DFT results

Crystal	Symmetry	System	Theory	Remark	Result	lab value
CuInTe2	No. 12	-	DFT-PBE	-	a 7.151 Å; cell length b 4.150 Å; unit cell dimension c 7.203 Å; D_calc 7.133 g cm⁻³; mean NN distance 2.851 Å; lattice parameter β (conventional cell) 109.2 °	CuInTe2 (chalcopyrite, I-42d): density = 6.1 g/cm³
Sb2TeS2	-	2D sheet	DFT (r2SCAN)	-	EA 4.32 eV	-
B-Ta2O5	C2/c	neutral O vacancy (site 2 of 3), 28-atom cell, Ta-rich	MACE-MPA-0 (machine-learned potential)	-	E_f 0.87 eV	-
ScInGa2O6	No. 146	Pb(In), 1 in 4	RPBE	doubtful: it includes the strain energy of another functional's geometry	substitution energy 2.39 eV	-
WVS2Te2	P3m1	I substituting for Te (next to 3 V), 1 in 8	PBE+D3(BJ)	-	substitution energy -0.21 eV	-
Si8Ge7Sn	Cm	neutral Sn-on-Si antisite (site 5 of 8), 48-atom cell, from the pure elements	DFT-PBEsol	doubtful: it includes the strain energy of another functional's geometry	E_f 0.12 eV	-
PdCoOSe	No. 160	(11-20)-oriented surface, 6.3 Å film	DFT-PBE	-	mean density of states in a window of roughly ±0.2 eV centred on EF 0.601 states/eV per atom	-
Li2KAgF4	I-4	-	DFT-PBE	-	effective mass of electrons 0.67 m_e	-
SrAg2	No. 74	(110)-oriented surface, 8.2 Å film	AM05	-	work function φ 2.69 eV	-
AuCu3-type ScIn3	Pm-3m	(111) surface, 5.1 Å film	revPBE	-	work function φ 3.64 eV	-
MgAl4	No. 2	-	DFT-PBE	-	mean density of states in a window of roughly ±0.2 eV centred on EF 0.380 states/eV per atom	-
MoS2	-	2D sheet	hybrid DFT (HSE06)	-	EA 3.89 eV	-
ordered Sn0.5Si0.5O2	No. 65	(010)-oriented surface, 6.4 Å film	DFT (r2SCAN)	-	calculated Eg^dir 2.331 eV	-
LuAu2In	No. 225	-	DFT-PBEsol	-	calculated band gap Eg 0.00 eV	-
KScO2	No. 166	(11-20)-oriented surface, 9.6 Å film	DFT (LDA)	-	IP 4.11 eV	-
Zr3TaC4	No. 221	-	DFT-PBE	doubtful: it includes the strain energy of another functional's geometry	mixing energy relative to ZrC and TaC in the Fm-3m structure -14.69 meV atom⁻¹	-
Sc4PdPt3Sb4	No. 215	-	DFT (r2SCAN)	-	incompressibility 120 GPa	-
6H-SiC	P63mc	P substituting for C (site 1 of 3), 1 in 24	PW91	doubtful: it includes the strain energy of another functional's geometry	substitution energy 2.76 eV	-
ordered GaP0.75As0.25	No. 115	-	HSE06@PBE	-	calculated largest energy gap near the Fermi level 2.004 eV; calculated HOMO-LUMO gap 2.004 eV	GaP0.75As0.25 (alloy, F-43m): band gap = 2.12 eV (300 K, indirect, single-crystal epitaxial film, optical measurement)
stannite-type CuZn2InSe4	-	Ni(Cu), 1 in 4	DFT-PBE	-	total spin moment ms of the cell 1.075 Bohr magnetons; maximum site-projected spin moment 0.811 Bohr magnetons	-
Hf3ZrO8	I-42m	neutral Hf vacancy (site 2 of 2), 24-atom cell	DFT-PBEsol	doubtful: the moment doesn't fit the electron count, so bands are partly filled on this k-mesh	total spin moment ms of the cell 1.633 Bohr magnetons; maximum site-projected spin moment 0.302 Bohr magnetons	-
GaAlP2	R3m	Cd substituting for Al (site 2 of 2), 1 in 8	DFT (r2SCAN)	doubtful: the moment doesn't fit the electron count, so bands are partly filled on this k-mesh	total spin moment ms of the cell 0.555 Bohr magnetons; maximum site-projected spin moment 0.074 Bohr magnetons	-
ordered Al0.75Ga0.25P0.5As0.5	No. 6	-	DFT (LDA)	-	mean atomic volume 21.1 Å3/atom	-
wurtzite MgTe	P63mc	Ga substituting for Mg, 1 in 18	DFT-PBE	-	substitution energy 1.85 eV	-